DFT results

[LAK on r2SCAN geometries] amorphous InGaZnO4 of low density (5.24 g/cm³), O atom (bonded to 1 In, 1 Ga and 1 Zn; 3.69 Å from the defect) at an O vacancy (charge +2; the missing O was bonded to 2 In, 1 Ga and 1 Zn; nearest metals Zn at 1.9 Å, Ga at 2.0 Å, In at 2.3 Å, In at 3.1 Å and In at 3.6 Å) (remark: such values missed their lab check; a learned potential made the glass; includes a lasting rearrangement of the glass): ¹⁷O quadrupolar coupling constant C_Q = 3.77 MHz